We ran HSE06 on interstitial N in zinc-blende GaAs in F-43m (charge 0, spin 1/2, about C2v symmetry, nucleus: As with 4 Ga at 2.47 to 2.56 Å, 3.88 Å from the atom with the most spin, mean of 2 alike) and found that its quadrupole coupling eQVzz/h of ⁷⁵As is 9.49 MHz, its field-gradient asymmetry η is 0.48, its net spin on the atom (in its Voronoi cell) is 0.009 electrons, its net s spin on the atom (in its PAW sphere) is 0.002 electrons and its net p spin on the atom (in its PAW sphere) is 0.001 electrons.